Simulation summary

compound & space group & case & functional & bulk modulus [GPa] \\
\hline
Sc5AuAg4 intermetallic & P4/mmm, tetragonal & - & GGA-PBEsol & 96 \\
Al1 As1 In1 Sb1 & P4/mmm, tetragonal & - & r²SCAN & 69 \\
F1 Mg1 P1 Pb1 & P4/nmm, tetragonal & - & rev-vdW-DF2 & 55 \\
Cd1 S1 Se2 Te3 Zn5 & Pm, monoclinic & - & PET-OMat-S (machine-learned potential) & 47 \\
calcium lead telluride (CaPb2Te3) & Immm, orthorhombic & - & GGA-PBEsol & 44 \\
Ag1 Br5 Cl1 Cs2 Si1 & I4mm, tetragonal & - & GGA-PBEsol & 30 \\
Li2CdSn intermetallic & Fm-3m, cubic & keeping the Li2CdGe lattice & DFT-LDA & 86 \\
strontium copper tin germanide (Sr2Cu2SnGe3) & Amm2, orthorhombic & - & PET-OMAD-S (machine-learned potential) & 59 \\